Calculated properties

Calculations on trigonal PaRb₃Ge₂O₈ (No. 164) with r2SCAN yield a per-atom electron population of the occupied Ge(4s) states of 0.6, a mean energy of the filled germanium 4s states measured from the valence band edge of -7.92 eV, a per-atom electron population of the occupied Ge(4p) states of 1.0, a mean energy of the filled germanium 4p states measured from the valence band edge of -3.73 eV, a per-atom electron population of the occupied O(2p) states of 4.9 and a mean energy of the filled oxygen 2p states measured from the valence band edge of -2.18 eV. With r2SCAN, we obtain for θ-aluminum fluoride an elastic constant C11 of 233 GPa, an elastic constant C12 of 58.5 GPa, an elastic constant C13 of 62.7 GPa, an elastic constant C33 of 224 GPa, an elastic constant C44 of 73.0 GPa and an elastic constant C66 of 74.6 GPa. With r2SCAN, we obtain for tetragonal CuAgPO₄ (No. 82) a Pugh's ratio B/G of 2.47, a longitudinal speed of sound of 4.80 km/s, a transverse sound velocity of 2.46 km/s, an average elastic wave velocity v_m of 2.75 km/s, a Debye temperature T_D of 351 K and a minimum lattice thermal conductivity of 0.99 W/m·K. With r2SCAN, we obtain for monoclinic Pd₆Fe (No. 12) a d ln M/d ln V of 0.12 and a hydrostatic bulk modulus of 184 GPa. With r2SCAN+rVV10, we obtain for orthorhombic CuSr₂Ba (No. 63) a calculated band gap E_g of 0.00 eV. Calculations on PbTiO3 (P21/m) with r2SCAN+rVV10 yield a distance to the convex hull of 96 meV per atom, a cohesive energy of 5.82 eV per atom, a density ρ of 7.24 g/cc and a ΔE_f with SOC of -2.450 eV per atom. In experiments on PbTiO3 (P4mm), the density is 7.9 g/cm³ (single crystal). In experiments on PbTiO3 (distorted CaTiO3 type, P4mm), the formation enthalpy is -286.5 kcal/mol (298 K). Calculations on orthorhombic InZnPdMg (No. 47) with r2SCAN yield a worst-axis resistivity scaling figure of merit ρ_0 × λ of 11.3 ×10⁻¹⁶ Ω m². With r2SCAN, we obtain for orthorhombic Zn₅Pd₆Sc (No. 65) a rigidity modulus of 54.0 GPa, a Young's modulus E of 145 GPa, a Poisson's ratio of 0.34, a density ρ of 9.65 g/cc, a hydrostatic bulk modulus of 152 GPa and a universal anisotropy index A^U of 0.90. Calculations on IrCu3Al6 (P3m1) with r2SCAN yield a rigidity modulus of 84.8 GPa, a Young's modulus E of 209 GPa, a Poisson's ratio of 0.23, a density ρ of 6.06 g/cc, a hydrostatic bulk modulus of 130 GPa and a universal anisotropy index A^U of 0.24. With r2SCAN, we obtain for orthorhombic RhRuCoTa (No. 47) a mean atomic volume of 13.8 Å^3/atom. Calculations on tetragonal AcLiOI₂ (No. 129) with r2SCAN+rVV10 shifted to the HSE06 gap yield an ordinary refractive index at 589 nm of 2.11 and a real part of the refractive index for E ∥ c at 589 nm of 2.08. With r2SCAN, we obtain for orthorhombic Zn₄PdNiLa₂ (No. 38) an unscreened intraband plasma energy of 3.96 eV, a minimum Drude plasma frequency over polarization directions of 3.08 eV, an energy of the lowest-lying plasmon of 12.19 eV, a solar absorptivity of the opaque material of 41 %, a T_lum (film thickness 10 nm) of 19 % and a width of the hyperbolic frequency range of 0.00 eV. Calculations on hexagonal Zn₃RhSc₃Ge₂ (No. 189) with r2SCAN yield a zinc electric field gradient (V_zz) of -3.29 ×10²¹ V/m², a zinc electric field gradient (EFG) asymmetry parameter of 0.73, a magnitude of C_Q(Zn) of 9.70 MHz, a highest Zn NQR frequency of 2.68 MHz, a germanium electric field gradient (V_zz) of -7.11 ×10²¹ V/m² and a germanium electric field gradient (EFG) asymmetry parameter of 0.00. With r2SCAN+rVV10, we obtain for monoclinic La₆Sb₃Se₂S (No. 12) a centre of gravity of the occupied Sb 5p states with respect to the Fermi energy of -2.32 eV, a per-atom electron population of the occupied Se(4p) states of 4.5, a centre of gravity of the occupied Se 4p states with respect to the Fermi energy of -4.28 eV, a per-atom electron population of the occupied S(3p) states of 4.6 and a centre of gravity of the occupied S 3p states with respect to the Fermi energy of -4.48 eV. Calculations on K2HfGe2O7 (C2/c) with r2SCAN yield a mean atomic volume of 14.3 Å^3/atom. With r2SCAN, we obtain for Hf3GeO8 (I-42m) a basal-plane hole effective mass of 2.6 m0 and a m_h* along c of 2.8 m0. With HSE06, we obtain for monoclinic PdMnAs₆ (No. 12) a calculated band gap E_g of 0.00 eV. With r2SCAN, we obtain for tetragonal RhSrBaO₄ (No. 107) a magnetic moment at the Rh site of 0.56 Bohr magnetons. Calculations on tetragonal In₂Ni₉V (No. 123) with r2SCAN yield a DOS at the Fermi level of 0.55 per eV per atom. Calculations on La5Ag3 (P63/mcm) with r2SCAN yield a perceptual lightness L* of 85, a CIELAB red-green coordinate a* of 0.00, a b* coordinate in CIELAB colour space of 8 and a CIELAB chroma C* of 8. With r2SCAN, we obtain for rhombohedral TlAtO₃ (No. 160) a conduction-band density-of-states effective mass of 0.66 m0, an effective conduction band density of states (300 K) of 1.3e+19 cm^-3, a spacing of the two lowest CBs of 0.00 eV, an effective mass of holes of 0.42 m0, a m*_DOS,h of 0.41 m0 and a valence-band effective DOS at 300 K of 6.5e+18 cm^-3. Calculations on orthorhombic Pd₅Mg₂Te (No. 55) with r2SCAN yield an ε_2 at 0.5 eV excluding the intraband (Drude) term of 68, an ε_2 at 0.75 eV excluding the intraband (Drude) term of 37, an ε_2 at 1 eV excluding the intraband (Drude) term of 29, an ε_2 at 1.25 eV excluding the intraband (Drude) term of 23, an ε_2 at 1.5 eV excluding the intraband (Drude) term of 24 and an ε_2 at 2 eV excluding the intraband (Drude) term of 20. Calculations on tetragonal InCu₃Se₄ (No. 121) with r2SCAN yield an ε_2 at 3 eV excluding the intraband (Drude) term of 2.7 and an ε_2 at 5 eV excluding the intraband (Drude) term of 7.0. Calculations on monoclinic AcCeK₂O₄ (No. 10) with r2SCAN+U shifted to the HSE06 gap yield a refractive index along c* at a wavelength of 589 nm of 1.80, an index of refraction for b-polarized light (589 nm) of 1.88 and a refractive index n_a at 589 nm of 1.89. Calculations on tetragonal Ga₄CuRh₅ (No. 123) with r2SCAN yield an absorption cross section per unit volume of a small sphere in water from 400 to 700 nm of 16 μm²/μm³ and an absorption cross section per unit volume of a small sphere in water from 700 to 1350 nm of 5.7 μm²/μm³. With r2SCAN, we obtain for monoclinic RuCoCr (No. 11) a magnetization M of 0.08 μB per atom. Calculations on orthorhombic Pd₅Ni₄ (No. 71) with r2SCAN yield a per-atom electron population of the occupied Ni(3d) states of 8.7, a centre of gravity of the occupied Ni 3d states with respect to the Fermi energy of -2.21 eV, a per-atom electron population of the occupied Pd(4d) states of 9.3 and a centre of gravity of the occupied Pd 4d states with respect to the Fermi energy of -3.08 eV. Calculations on orthorhombic InNi₂Pr (No. 51) with r2SCAN (remark: 4f levels left out) yield a calculated band gap E_g of 0.00 eV. With r2SCAN+rVV10 shifted to the HSE06 gap, we obtain for monoclinic HfK₂Cl₈ (No. 12) a lowest photon energy with direct absorption coefficient α_dir ≥ 1 μm⁻¹ of 4.56 eV, a calculated excess of the optical onset over the energy gap of 0.16 eV, a lowest photon energy with direct absorption coefficient α_dir ≥ 10 μm⁻¹ of 4.66 eV, a 589 nm absorption coefficient due to k-conserving transitions of 0.00 per μm and an ideal PCE at 0.5 μm absorber thickness (direct transitions only) of 0.0 %. With r2SCAN, we obtain for tetragonal NiIr₂Si (No. 140) a mean atomic volume of 12.9 Å^3/atom. With r2SCAN, we obtain for tetragonal CoMgSc₂ (No. 123) a bulk modulus of 65 GPa. With r2SCAN+U, we obtain for rhombohedral PuAc₃Rb₄O₈ (No. 166) an avg. Bader charge (Rb) of 0.80 e, an avg. Bader charge (Ac) of 2.16 e, an avg. Bader charge (Pu) of 2.03 e and an avg. Bader charge (O) of -1.47 e.